O6 Ru1 Sr2 Ti1 (space group P4/mmm), Sc at the Sr position (Sc<sub>Sr</sub>), 1 in every 8 substituted by PET-OMAD-S (machine-learned potential) → substitutional energy 1.0 eV
TiNbSi4 (space group Amm2), (010) surface, 7.0 Å film by PBE → near-Fermi-level density of states (DOS, window half-width ≈ 0.2 eV) 0.512 states/eV per atom
O6 Sn1 Sr2 Zr1 (space group P4/mmm) by LDA → V/N 13 Å³ per atom
In2Ga3AlAs3P3 (space group P1) by PBE → m<sub>e</sub>* 0.05 m₀
potassium (K), (111)-cut slab, film thickness ~12 Å by PBE → unit-cell edge length a 7.465 Å, mean nearest-neighbour (NN) spacing 4.443 Å, separation of the outermost nuclei along the surface normal 10.32 Å
Al1 Cu2 Ga1 S4 (space group I-4) by PBE → maximum zone-centre phonon frequency ω<sub>max</sub> of the modelled cell 417.6 cm-1, ΔH<sub>mix</sub> relative to CuAlS<sub>2</sub> (I-42d) and CuGaS<sub>2</sub> (I-42d) 1.439 meV/atom
Al1 Ga1 O3 (11-20) surface (space group R-3), 9.9 Å thick layer by HSE06@PBE → electron affinity χ 4.5 eV
B2 WMo (110) surface (space group Pm-3m), 8.9 Å thick layer by r2SCAN → WF 4.7 eV